First-principles data

We ran PET-MAD-S 1.6+D3(BJ) (machine-learned potential) on ScYAlN3 (I4mm) and found that its lowest ω_opt(Γ) (< 0 if imaginary) is -235.4 1/cm. When ordered IrGe0.25Si0.75 (R3) is calculated with GGA-PBE (remark: doubtful), the N(E) within ~0.2 eV of EF is 0.100 states/eV per atom.